{"formula": "vacancy-compensated Gd-doped ZrO2 (monoclinic, P21/c) with 6.25% Gd on cation sites and 1.56% vacancies on O sites", "case": "εxx = εyy = +2% referred to the polar phase's (001) plane, this phase's own lowest-energy orientation, one SQS realization, Zr30Gd2O63", "xc": "PBEsol", "remark": "not checked against measurements", "tr(ε^S)/3 (static, relative)": 20.2, "static permittivity normal to the film at fixed strain, with its long axis in the film's plane and its twofold axis in the film's plane": 22.7, "one third of the trace of the optical dielectric tensor": 5.19, "minimum principal value of the static relative permittivity tensor at fixed strain": 17.4, "ε2^S (static, ε1^S ≤ ε2^S ≤ ε3^S, principal values)": 20.6, "greatest principal value of the static relative permittivity tensor at zero strain change": 22.7}
{"formula": "amorphous Si36F8O68 representing fluorosilicate glass (SiOF) with 7 at.% F", "case": "reaction Si-O + HCl → Si-Cl + H-O of one molecule with one Si-O bond, for cleavage of one 1.62 Å bond selected for a low transition-state energy, where the attacked Si has 4 O neighbors and the departing O has 2 Si neighbors, with an Si–O–Si angle of 131°", "xc": "PBE0-D3(BJ) on r2SCAN+rVV10 geometries", "remark": "not checked against measurements; the glass is a bond-switching model", "energy of the pre-reaction complex relative to the gas-phase molecule and the bare glass [eV]": -0.31}
{"formula": "a single Au adatom on Au(100)", "xc": "transition-state theory on r2SCAN+rVV10", "remark": "this method missed its lab check on barriers", "hop frequency per pathway in the easiest direction at 25 °C [s⁻¹]": 2.0, "hop frequency per pathway in the easiest direction at 100 °C [s⁻¹]": 530, "hop frequency per pathway in the easiest direction at 250 °C [s⁻¹]": 310000, "hop frequency per pathway in the easiest direction at 400 °C [s⁻¹]": 1e+07}
{"formula": "gaseous V(SH)", "case": "name: (sulfanyl)vanadium", "xc": "CCSD(T)//ωB97X-D3(BJ)", "remark": "not checked against measurements; not a one-electron transition, so may not be a spectrum's first strong band", "vertical electron affinity [eV]": 1.05, "anion vertical electron detachment energy (VEDE) [eV]": 1.21}
{"formula": "gas-phase electron-impact dissociative ionization Ir(NH2)2 + e⁻ → NH2⁺ + Ir(NH2) + 2e⁻", "xc": "PBE0-D3(BJ)//ωB97X-D3(BJ)", "remark": "not checked against measurements", "thermochemical threshold at 0 K [eV]": 14.73}
{"formula": "O vacancy in a stack of amorphous Al2O3 sandwiched between TaN(001) electrodes", "case": "2.1 Å from the outermost atomic plane of the electrode at interface 2, coordinated by 3 Al and 1 Ta, 8.0×10¹³ cm⁻²", "xc": "PBEsol", "remark": "one site in one model; the defect moves or rebonds away from this site", "Bader charge transfer from defect to electrode, in electrons gained by the electrode": 1.24}
{"formula": "amorphous Si3N4 with 4.3 NH2 and 4.3 NH per nm²", "case": "reaction [C5H7O2]* + HfCpCl3 → Cl* + [C5H7O2]Hf(C5H5)Cl2 (HfCpCl3 = trichloro(cyclopentadienyl)hafnium) at a full inhibitor layer of acetylacetone (enol) (bound by Hacac + NH2* → C5H7O2* + NH3; 3.4 per nm²), less one molecule per cell,, 1.16 nm² cell", "xc": "rev-vdW-DF2//r2SCAN+rVV10", "remark": "not checked against measurements; its edge-sharing tetrahedra may be unusually reactive; one patch of a glass that a learned potential made; the slab has a lower form", "saddle-point energy relative to the isolated reactants [eV]": 1.39, "Ea from the adsorbed state [eV]": 2.31, "reaction energy to the adsorbed products, relative to the separated reactants [eV]": -1.02, "reaction energy between isolated reactants and isolated products [eV]": -0.20}
{"formula": "amorphous Ta2O5 with 4.7 OH/nm²", "case": "reaction O-[C3H9Si]* + Ru(EtCp)2 → O-Ru(EtCp)* + [C3H9Si]EtCp (Ru(EtCp)2 = bis(ethylcyclopentadienyl)ruthenium) at a full inhibitor layer of (dimethylamino)trimethylsilane (bound by SiMe3(NMe2) + H* → SiC3H9* + C2H7N; 3.9 per nm²), surface cell area 1.27 nm², p = 10 Pa", "xc": "transition-state theory on rev-vdW-DF2//r2SCAN+rVV10", "remark": "not checked against measurements; from a constrained structure, not a true saddle; one patch of a glass that a learned potential made; the slab has a lower form; with estimated vibrations", "log10 γ (γ = reaction probability per collision) at 250 °C": -63.5}
{"formula": "single Co adatom on Ta(110) with 0.25 ML Al substituted into the top layer", "xc": "r2SCAN+rVV10", "remark": "not checked against measurements; the added element's arrangement is assumed", "Ed (hopping, easiest direction) [eV]": 0.865, "activation barrier for atomic exchange between the adatom and the surface layer [eV]": 1.174}
{"formula": "3C-silicon carbide", "case": "cobalt-on-silicon substitution (CoSi)", "xc": "HSE06", "remark": "this method missed its lab check", "most positive stable charge state [e]": 1}
{"formula": "alpha-alumina", "sg": "R-3c", "case": "hydrogen-on-oxygen substitution (HO), +1 charge state, 1 × 10²⁰ defects per cm³, excluding phonon scattering by free carriers", "xc": "HSE06 (partly with r2SCAN force constants) + T-matrix and Boltzmann transport", "remark": "the same calculation in r2SCAN missed its lab check on dopants that give free carriers; the defect's scattering is probably a little low", "mean phonon-defect scattering rate at 2 THz (force-constant perturbation only) [ns⁻¹]": 0.28, "mean phonon-defect scattering rate at 3 THz (force-constant perturbation only) [ns⁻¹]": 1.6, "mean phonon-defect scattering rate at 4 THz (force-constant perturbation only) [ns⁻¹]": 5.7, "mean phonon-defect scattering rate at 6 THz (force-constant perturbation only) [ns⁻¹]": 68, "mean phonon-defect scattering rate at 8 THz (force-constant perturbation only) [ns⁻¹]": 78, "mean phonon-defect scattering rate at 12 THz (force-constant perturbation only) [ns⁻¹]": 83}
{"formula": "Ga in place of one Ta atom 1.3 Å below the Al-terminated Al3Ta(110) surface", "case": "Ga relaxes off the site", "xc": "BEEF-vdW on rescaled rev-vdW-DF2 geometries", "remark": "the same calculation in rev-vdW-DF2 missed its lab check on pure metals", "formation energy of substitutional Ga at the Ta site relative to GaH3(g) − 3/2 H2(g) and Ta(s) [eV]": 0.15, "E_seg (vs. equivalent site 4.0 Å deep, negative when this site is preferred) [eV]": -0.56}
{"formula": "zinc-blende GeSi", "case": "gold-on-germanium substitution (AuGe), ordered approximant, net defect charge -1 e, 1×10²⁶ defects/m³, e-ph scattering omitted", "xc": "r2SCAN + T-matrix and Boltzmann transport", "remark": "this method missed its lab check on dopants that give free carriers; rough, as its electronic state depends on the k-points; the real, disordered material conducts heat much less well; sensitive to a small gap between the defect's levels", "mean phonon-defect scattering rate at 0.5 THz (force-constant perturbation only) [ns⁻¹]": 0.18, "mean phonon-defect scattering rate at 1 THz (force-constant perturbation only) [ns⁻¹]": 4.3, "mean phonon-defect scattering rate at 1.5 THz (force-constant perturbation only) [ns⁻¹]": 61, "mean phonon-defect scattering rate at 2 THz (force-constant perturbation only) [ns⁻¹]": 210, "mean phonon-defect scattering rate at 3 THz (force-constant perturbation only) [ns⁻¹]": 80, "mean phonon-defect scattering rate at 4 THz (force-constant perturbation only) [ns⁻¹]": 61}
{"formula": "MoO2Br2 + C6H5OH → MoO2(OC6H5)Br + HBr transition state (gas phase)", "case": "singlet path; second reactant: a molecular model of a phenolic hydroxyl; surface modeled: an oxidised carbon mask, or a resist", "xc": "ωB97X-D3(BJ)", "r(Mo–Br) for the bond being broken [Å]": 2.91, "Mayer bond index of the breaking Mo···Br bond": 0.44, "r(H–O) for the bond being broken [Å]": 1.33, "Mayer bond index of the breaking H···O bond": 0.26, "length of the forming Mo–O bond [Å]": 1.99, "Mayer bond order of the developing molybdenum–oxygen bond": 0.60}
{"formula": "indium gallium zinc oxide (ZnInGaO4)", "sg": "R3m", "case": "tantalum-on-indium substitution (TaIn), ordered approximant, 1e20 defects/cc, each with charge +2, excl. free-carrier scattering, directional avg.", "xc": "PBEsol (partly with r2SCAN force constants) + T-matrix and Boltzmann transport", "remark": "the same calculation in r2SCAN missed its lab check on dopants that give free carriers; the defect's scattering is probably a little low; the real, disordered material conducts heat much less well; probably a little high, from the phonon mesh", "phonon thermal conductivity degradation (T = 300 K) [%]": 19, "defect-induced thermal resistivity at 300 K [m K/kW]": 10}
{"formula": "Ca-doped zinc-blende ZnO (33.3% of cations replaced)", "case": "fully relaxed, single Zn32Ca16O48 SQS", "xc": "LDA", "remark": "not checked against measurements", "total energy difference with respect to the wurtzite phase [meV per formula unit]": 38.9}